Computed values

| Formula | Space group | System | Theory | Remark | Calculated minimum direct band gap [eV] |
|---|---|---|---|---|---|
| KNaNb2O6 | Pm | -2.25% biaxial strain in the (001) plane, other dimensions held | DFT-r2SCAN | - | 3.144 |
| BeCd4Se3Te2 | Imm2 | at 3 GPa | DFT-HSE06 | - | 1.496 |
| SrPb4Se5 | Immm | - | DFT-r2SCAN | - | 1.240 |
| monoclinic CaTl$_{2}$I$_{4}$ | C2/m | - | LDA (VWN) | doubtful: the cell's symmetry or starting geometry may have kept it from a lower structure | 2.601 |